Computed values

At the r2SCAN level, Ca6Zn2N in No. 14 shows a worst-axis ρ0λ of 27.8 ×10⁻¹⁶ Ω m² and a spin polarization of the current of -27 %.

According to r2SCAN+U, YBi2NiO6 in No. 146 has a B0 of 122 GPa.

At the r2SCAN level, BaPd8P2 in No. 12 shows a Ba 5d PDOS at EF (states/eV/Ba atom) of 0.21, a Pd 4d PDOS at EF (states/eV/Pd atom) of 0.26 and a P 3p PDOS at EF (states/eV/P atom) of 0.39.

At the r2SCAN level, La4RuAu in No. 15 shows a La 5d PDOS at EF (states/eV/La atom) of 0.99, a La 4f PDOS at EF (states/eV/La atom) of 0.10, a Ru 4d PDOS at EF (states/eV/Ru atom) of 0.42 and an Au 5d PDOS at EF (states/eV/Au atom) of 0.087.

At the r2SCAN+rVV10 level, Ba2MgPt3Sb4 in No. 115 shows a V/N of 24.8 A^3/atom.

According to r2SCAN, CoMo2S4 in No. 15 has an elastic stiffness constant C44 of 50.4 GPa, an elastic stiffness constant C55 of 70.7 GPa, an elastic stiffness constant C66 of 75.0 GPa, an elastic stiffness constant C15 of -2.3 GPa, an elastic stiffness constant C25 of 23.0 GPa and an elastic stiffness constant C35 of 10.1 GPa.

According to r2SCAN+rVV10 shifted to the HSE06 gap, Rb2CoPd2S4 in No. 69 has a calculated blueshift of the absorption onset from the bandgap of 0.20 eV, an absorption threshold for vertical transitions at α = 10 μm⁻¹ of 2.40 eV, an α_dir(589 nm) of 1.1 per μm and an ideal PCE at 0.5 μm absorber thickness (direct transitions only) of 16.8 %.

At the r2SCAN level, Mg3Ir2In3 in No. 189 shows a free-carrier plasma energy without interband screening of 5.60 eV, a lowest of the three principal unscreened plasma energies of 4.48 eV, a lowest plasmon frequency of 13.18 eV, a −ε′/ε″ (633 nm) of 1.0, a solar energy absorption of an opaque layer of 30 % and a visible light transmittance of a 10 nm film of 29 %.